Calculated properties

At the transition-state theory with Eckart tunneling on PW6B95-D3(BJ)//ωB97X-D3(BJ) level, the gas-phase oxidative addition NbCp(CO)3 + Si2H6 → Nb(SiH3)2Cp(CO)3 (remark: the same calculation in ωB97M-V missed its lab check on rates; overstated, as the saddle lies below the reactants; may be far slower at low pressure) shows a log10 of the high-pressure-limit rate constant (cm³ molecule⁻¹ s⁻¹) at 100 °C of -11.1, a log10 of the high-pressure-limit rate constant (cm³ molecule⁻¹ s⁻¹) at 200 °C of -12.0, a log10 of the high-pressure-limit rate constant (cm³ molecule⁻¹ s⁻¹) at 300 °C of -12.5 and a log10 of the high-pressure-limit rate constant (cm³ molecule⁻¹ s⁻¹) at 400 °C of -12.9.

At the transition-state theory with Eckart tunneling on PW6B95-D3(BJ)//ωB97X-D3(BJ) level, the gas-phase reaction Ru(C2H5)Cp(CO) + HOSiH2OSiH2OH → RuH(OSiH2OSiH2OH)(C2H5)Cp(CO) (second reactant: a molecular model of a pair of neighbouring silanols; surface modeled: silica) (remark: not checked against measurements; a proton relay through the neighboring OH wasn't searched, and can be far lower) shows a log10 of the high-pressure-limit rate constant (cm³ molecule⁻¹ s⁻¹) at 100 °C of -27.0, a log10 of the high-pressure-limit rate constant (cm³ molecule⁻¹ s⁻¹) at 200 °C of -24.9, a log10 of the high-pressure-limit rate constant (cm³ molecule⁻¹ s⁻¹) at 300 °C of -23.5 and a log10 of the high-pressure-limit rate constant (cm³ molecule⁻¹ s⁻¹) at 400 °C of -22.5.

According to transition-state theory with Eckart tunneling on PW6B95-D3(BJ)//ωB97X-D3(BJ), the gas-phase reaction Si(CH3)3(OCH3) + Si(O)(OSiH3)3 → Si(CH2)(CH3)2(OCH3) + Si(OH)(OSiH3)3 (second reactant: a molecular model of a non-bridging oxygen, which is an Si-O radical; surface modeled: silica) (remark: not checked against measurements; overstated, as the saddle lies below the reactants) has a log10 of the high-pressure-limit rate constant (cm³ molecule⁻¹ s⁻¹) at 100 °C of -13.5, a log10 of the high-pressure-limit rate constant (cm³ molecule⁻¹ s⁻¹) at 200 °C of -14.4, a log10 of the high-pressure-limit rate constant (cm³ molecule⁻¹ s⁻¹) at 300 °C of -14.9 and a log10 of the high-pressure-limit rate constant (cm³ molecule⁻¹ s⁻¹) at 400 °C of -15.2.

At the transition-state theory with Eckart tunneling on PW6B95-D3(BJ)//ωB97X-D3(BJ) level, the gas-phase ligand exchange Rh(CH2CHCH2)3 + SiH2Cl2 → Rh(CH2CHCH2)2Cl + SiH2ClCH2CHCH2 (remark: not checked against measurements; part of the path wasn't followed, so the barrier may be higher) shows a log10 of the high-pressure-limit rate constant (cm³ molecule⁻¹ s⁻¹) at 100 °C of -24.3, a log10 of the high-pressure-limit rate constant (cm³ molecule⁻¹ s⁻¹) at 200 °C of -22.5, a log10 of the high-pressure-limit rate constant (cm³ molecule⁻¹ s⁻¹) at 300 °C of -21.2 and a log10 of the high-pressure-limit rate constant (cm³ molecule⁻¹ s⁻¹) at 400 °C of -20.4.

At the transition-state theory with Eckart tunneling on PBE0-D3(BJ)//ωB97X-D3(BJ) level, the gas-phase reaction HF + Si(OCH3)(OSiH3)3 → Si(OH)(OSiH3)3 + CH3F (second reactant: a molecular model of a methoxy group; surface modeled: silica) (remark: not checked against measurements) shows a log10 of the high-pressure-limit rate constant (cm³ molecule⁻¹ s⁻¹) at 100 °C of -49.5, a log10 of the high-pressure-limit rate constant (cm³ molecule⁻¹ s⁻¹) at 200 °C of -41.9, a log10 of the high-pressure-limit rate constant (cm³ molecule⁻¹ s⁻¹) at 300 °C of -36.9 and a log10 of the high-pressure-limit rate constant (cm³ molecule⁻¹ s⁻¹) at 400 °C of -33.4.

According to transition-state theory with Eckart tunneling on CCSD(T)//ωB97X-D3(BJ), the bimolecular gas-phase abstraction step OH + SiH3N(CH3)2 → H2O + SiH2N(CH3)2 (remark: this method's rates of abstraction were about tenfold off measurements; overstated, as the saddle lies below the reactants) has a log10 of the high-pressure-limit rate constant (cm³ molecule⁻¹ s⁻¹) at 100 °C of -12.9, a log10 of the high-pressure-limit rate constant (cm³ molecule⁻¹ s⁻¹) at 200 °C of -12.8, a log10 of the high-pressure-limit rate constant (cm³ molecule⁻¹ s⁻¹) at 300 °C of -12.7 and a log10 of the high-pressure-limit rate constant (cm³ molecule⁻¹ s⁻¹) at 400 °C of -12.6.

According to transition-state theory with Eckart tunneling on r²SCAN-D4//ωB97X-D3(BJ), the metathesis reaction MoO2Br2 + BCl3 → MoO2BrCl + BBrCl2 in the gas phase (remark: not checked against measurements) has a log10 of the high-pressure-limit rate constant (cm³ molecule⁻¹ s⁻¹) at 100 °C of -22.6, a log10 of the high-pressure-limit rate constant (cm³ molecule⁻¹ s⁻¹) at 200 °C of -20.9, a log10 of the high-pressure-limit rate constant (cm³ molecule⁻¹ s⁻¹) at 300 °C of -19.9 and a log10 of the high-pressure-limit rate constant (cm³ molecule⁻¹ s⁻¹) at 400 °C of -19.1.

At the transition-state theory with Eckart tunneling on PBE0-D3(BJ)//ωB97X-D3(BJ) level, the gas-phase reaction Ga(C2H5)3 + HCOOH → Ga(C2H5)2(HCOO) + C2H6 (remark: the same calculation in ωB97M-V missed its lab check on rates; overstated, as the saddle lies below the reactants) shows a log10 of the high-pressure-limit rate constant (cm³ molecule⁻¹ s⁻¹) at 100 °C of -10.4, a log10 of the high-pressure-limit rate constant (cm³ molecule⁻¹ s⁻¹) at 200 °C of -11.4, a log10 of the high-pressure-limit rate constant (cm³ molecule⁻¹ s⁻¹) at 300 °C of -12.0 and a log10 of the high-pressure-limit rate constant (cm³ molecule⁻¹ s⁻¹) at 400 °C of -12.4.

According to transition-state theory with Eckart tunneling on PW6B95-D3(BJ)//ωB97X-D3(BJ), the gas-phase ligand exchange Pt(MeCp)(CH3)3 + SiH2Cl2 → Pt(MeCp)(CH3)2Cl + SiH2ClCH3 (remark: not checked against measurements; part of the path wasn't followed, so the barrier may be higher) has a log10 of the high-pressure-limit rate constant (cm³ molecule⁻¹ s⁻¹) at 100 °C of -37.3, a log10 of the high-pressure-limit rate constant (cm³ molecule⁻¹ s⁻¹) at 200 °C of -32.7, a log10 of the high-pressure-limit rate constant (cm³ molecule⁻¹ s⁻¹) at 300 °C of -29.7 and a log10 of the high-pressure-limit rate constant (cm³ molecule⁻¹ s⁻¹) at 400 °C of -27.6.

At the transition-state theory with Eckart tunneling on CCSD(T)//ωB97X-D3(BJ) level, the reaction of BCl3 with SiH4 to form BCl2SiH3 and HCl in the gas phase (remark: not checked against measurements) shows a log10 of the high-pressure-limit rate constant (cm³ molecule⁻¹ s⁻¹) at 100 °C of -39.2, a log10 of the high-pressure-limit rate constant (cm³ molecule⁻¹ s⁻¹) at 200 °C of -33.5, a log10 of the high-pressure-limit rate constant (cm³ molecule⁻¹ s⁻¹) at 300 °C of -29.7 and a log10 of the high-pressure-limit rate constant (cm³ molecule⁻¹ s⁻¹) at 400 °C of -27.1.

At the transition-state theory with Eckart tunneling on PBE0-D3(BJ)//ωB97X-D3(BJ) level, the gas-phase reaction SiHCl3 + HCl → SiCl4 + H2 (remark: the same calculation in ωB97M-V missed its lab check on rates) shows a log10 of the high-pressure-limit rate constant (cm³ molecule⁻¹ s⁻¹) at 100 °C of -35.4, a log10 of the high-pressure-limit rate constant (cm³ molecule⁻¹ s⁻¹) at 200 °C of -30.7, a log10 of the high-pressure-limit rate constant (cm³ molecule⁻¹ s⁻¹) at 300 °C of -27.6 and a log10 of the high-pressure-limit rate constant (cm³ molecule⁻¹ s⁻¹) at 400 °C of -25.3.

According to transition-state theory with Eckart tunneling on CCSD(T)//ωB97X-D3(BJ), the metathesis reaction AlH(CH3)2 + SiH2Cl2 → AlH(CH3)Cl + SiH2ClCH3 in the gas phase (remark: not checked against measurements) has a log10 of the high-pressure-limit rate constant (cm³ molecule⁻¹ s⁻¹) at 100 °C of -26.3, a log10 of the high-pressure-limit rate constant (cm³ molecule⁻¹ s⁻¹) at 200 °C of -23.9, a log10 of the high-pressure-limit rate constant (cm³ molecule⁻¹ s⁻¹) at 300 °C of -22.4 and a log10 of the high-pressure-limit rate constant (cm³ molecule⁻¹ s⁻¹) at 400 °C of -21.2.

According to transition-state theory with Eckart tunneling on ωB97M-V//ωB97X-D3(BJ), the gas-phase protolysis HfF4 + HCl → HfClF3 + HF (remark: this method missed its lab check on rates) has a log10 of the high-pressure-limit rate constant (cm³ molecule⁻¹ s⁻¹) at 100 °C of -14.5, a log10 of the high-pressure-limit rate constant (cm³ molecule⁻¹ s⁻¹) at 200 °C of -14.1, a log10 of the high-pressure-limit rate constant (cm³ molecule⁻¹ s⁻¹) at 300 °C of -13.8 and a log10 of the high-pressure-limit rate constant (cm³ molecule⁻¹ s⁻¹) at 400 °C of -13.6.

At the transition-state theory with Eckart tunneling on r²SCAN-D4//ωB97X-D3(BJ) (ωB97X-V for some structures) level, the metathesis reaction MoF6 + AlI3 → MoF5I + AlFI2 in the gas phase (remark: not checked against measurements; overstated, as the saddle lies below the reactants) shows a log10 of the high-pressure-limit rate constant (cm³ molecule⁻¹ s⁻¹) at 100 °C of -13.9, a log10 of the high-pressure-limit rate constant (cm³ molecule⁻¹ s⁻¹) at 200 °C of -14.0, a log10 of the high-pressure-limit rate constant (cm³ molecule⁻¹ s⁻¹) at 300 °C of -14.1 and a log10 of the high-pressure-limit rate constant (cm³ molecule⁻¹ s⁻¹) at 400 °C of -14.1.

At the transition-state theory with Eckart tunneling on PBE0-D3(BJ)//ωB97X-D3(BJ) level, the gas-phase protolysis Pt(CH2CHCH2)2 + HCl → Pt(CH2CHCH2)Cl + CH3CHCH2 (remark: the same calculation in ωB97M-V missed its lab check on rates; a lower saddle may exist) shows a log10 of the high-pressure-limit rate constant (cm³ molecule⁻¹ s⁻¹) at 100 °C of -22.0, a log10 of the high-pressure-limit rate constant (cm³ molecule⁻¹ s⁻¹) at 200 °C of -20.1, a log10 of the high-pressure-limit rate constant (cm³ molecule⁻¹ s⁻¹) at 300 °C of -18.8 and a log10 of the high-pressure-limit rate constant (cm³ molecule⁻¹ s⁻¹) at 400 °C of -17.9.

According to transition-state theory with Eckart tunneling on r²SCAN-D4//ωB97X-D3(BJ), the gas-phase abstraction Cu(iPr-amd) + H → Cu(CH3CH(CH3)NC(CH2)NCH(CH3)CH3) + H2 (iPr-amd: N,N'-diisopropylacetamidinate) (remark: not checked against measurements) has a log10 of the high-pressure-limit rate constant (cm³ molecule⁻¹ s⁻¹) at 100 °C of -11.2, a log10 of the high-pressure-limit rate constant (cm³ molecule⁻¹ s⁻¹) at 200 °C of -11.2, a log10 of the high-pressure-limit rate constant (cm³ molecule⁻¹ s⁻¹) at 300 °C of -11.1 and a log10 of the high-pressure-limit rate constant (cm³ molecule⁻¹ s⁻¹) at 400 °C of -11.0.

At the transition-state theory with Eckart tunneling on r²SCAN-D4//ωB97X-D3(BJ) level, the gas-phase reaction MoH2Cp2 + Si(OH)(OSiH3)3 → MoHCp2(OH) + SiH(OSiH3)3 (second reactant: a molecular model of a lone silanol; surface modeled: silica) (remark: not checked against measurements) shows a log10 of the high-pressure-limit rate constant (cm³ molecule⁻¹ s⁻¹) at 100 °C of -42.5, a log10 of the high-pressure-limit rate constant (cm³ molecule⁻¹ s⁻¹) at 200 °C of -37.2, a log10 of the high-pressure-limit rate constant (cm³ molecule⁻¹ s⁻¹) at 300 °C of -33.7 and a log10 of the high-pressure-limit rate constant (cm³ molecule⁻¹ s⁻¹) at 400 °C of -31.2.

According to transition-state theory with Eckart tunneling on r²SCAN-D4//ωB97X-D3(BJ), the gas-phase reaction HfCpCl3 + C6H5OH → Hf(OC6H5)Cl3 + CpH (second reactant: a molecular model of a phenolic hydroxyl; surface modeled: an oxidised carbon mask, or a resist) (remark: not checked against measurements) has a log10 of the high-pressure-limit rate constant (cm³ molecule⁻¹ s⁻¹) at 100 °C of -24.0, a log10 of the high-pressure-limit rate constant (cm³ molecule⁻¹ s⁻¹) at 200 °C of -22.4, a log10 of the high-pressure-limit rate constant (cm³ molecule⁻¹ s⁻¹) at 300 °C of -21.3 and a log10 of the high-pressure-limit rate constant (cm³ molecule⁻¹ s⁻¹) at 400 °C of -20.5.

According to transition-state theory with Eckart tunneling on ωB97M-V//ωB97X-D3(BJ), the gas-phase addition RuOF4 + CH3OH → Ru(CH3O)(OH)F4 (remark: not checked against measurements; spin-contaminated; needs a change of spin, so may be far slower; may be far slower at low pressure) has a log₁₀ k_∞ at 100 °C (triplet PES, k_∞ in cm³ molec⁻¹ s⁻¹) of -25.8, a log₁₀ k_∞ at 200 °C (triplet PES, k_∞ in cm³ molec⁻¹ s⁻¹) of -23.2, a log₁₀ k_∞ at 300 °C (triplet PES, k_∞ in cm³ molec⁻¹ s⁻¹) of -21.4 and a log₁₀ k_∞ at 400 °C (triplet PES, k_∞ in cm³ molec⁻¹ s⁻¹) of -20.1.

At the transition-state theory with Eckart tunneling on PW6B95-D3(BJ)//ωB97X-D3(BJ) level, the gas-phase reaction MoF6 + Si(OH)(NH2)3 → Mo(OSi(NH2)3)F5 + HF (second reactant: a molecular model of a silanol on nitride; surface modeled: silicon nitride) (remark: not checked against measurements) shows a log10 of the high-pressure-limit rate constant (cm³ molecule⁻¹ s⁻¹) at 100 °C of -20.3, a log10 of the high-pressure-limit rate constant (cm³ molecule⁻¹ s⁻¹) at 200 °C of -19.3, a log10 of the high-pressure-limit rate constant (cm³ molecule⁻¹ s⁻¹) at 300 °C of -18.6 and a log10 of the high-pressure-limit rate constant (cm³ molecule⁻¹ s⁻¹) at 400 °C of -18.1.

According to transition-state theory with Eckart tunneling on ωB97M-V//ωB97X-D3(BJ), the gas-phase protolysis Ir(EtCp)(cod) + HCOOH → Ir(HCOO)(cod) + EtCpH (EtCpH: 1-ethylcyclopentadiene, cod: 1,5-cyclooctadiene) (remark: this method missed its lab check on rates) has a log10 of the high-pressure-limit rate constant (cm³ molecule⁻¹ s⁻¹) at 100 °C of -30.8, a log10 of the high-pressure-limit rate constant (cm³ molecule⁻¹ s⁻¹) at 200 °C of -27.6, a log10 of the high-pressure-limit rate constant (cm³ molecule⁻¹ s⁻¹) at 300 °C of -25.4 and a log10 of the high-pressure-limit rate constant (cm³ molecule⁻¹ s⁻¹) at 400 °C of -23.9.

According to transition-state theory with Eckart tunneling on PW6B95-D3(BJ)//ωB97X-D3(BJ), the formation of MoH(O)(BH2O)Br2 from MoO2Br2 and BH3 via gas-phase addition (remark: not checked against measurements; in ωB97M-V at 300 °C it's limited by collisions, so only an upper bound; overstated, as the saddle lies below the reactants; may be far slower at low pressure) has a log10 of the high-pressure-limit rate constant (cm³ molecule⁻¹ s⁻¹) at 100 °C of -9.2, a log10 of the high-pressure-limit rate constant (cm³ molecule⁻¹ s⁻¹) at 200 °C of -9.2, a log10 of the high-pressure-limit rate constant (cm³ molecule⁻¹ s⁻¹) at 300 °C of -9.2 and a log10 of the high-pressure-limit rate constant (cm³ molecule⁻¹ s⁻¹) at 400 °C of -9.2.

At the transition-state theory with Eckart tunneling on PBE0-D3(BJ)//ωB97X-D3(BJ) level, the gas-phase oxidative addition of NH3 to Co(CO)2(NO) to form CoH(NH2)(CO)2(NO) (remark: the same calculation in ωB97M-V missed its lab check on rates; spin-contaminated; may be far slower at low pressure) shows a log10 of the high-pressure-limit rate constant (cm³ molecule⁻¹ s⁻¹) at 100 °C of -33.2, a log10 of the high-pressure-limit rate constant (cm³ molecule⁻¹ s⁻¹) at 200 °C of -29.0, a log10 of the high-pressure-limit rate constant (cm³ molecule⁻¹ s⁻¹) at 300 °C of -26.2 and a log10 of the high-pressure-limit rate constant (cm³ molecule⁻¹ s⁻¹) at 400 °C of -24.2.

According to transition-state theory with Eckart tunneling on PBE0-D3(BJ)//ωB97X-D3(BJ), the gas-phase protolysis Si(CH3)4 + HCOOH → Si(CH3)3(OCHO) + CH4 (remark: the same calculation in ωB97M-V missed its lab check on rates) has a log10 of the high-pressure-limit rate constant (cm³ molecule⁻¹ s⁻¹) at 100 °C of -37.0, a log10 of the high-pressure-limit rate constant (cm³ molecule⁻¹ s⁻¹) at 200 °C of -32.3, a log10 of the high-pressure-limit rate constant (cm³ molecule⁻¹ s⁻¹) at 300 °C of -29.1 and a log10 of the high-pressure-limit rate constant (cm³ molecule⁻¹ s⁻¹) at 400 °C of -26.9.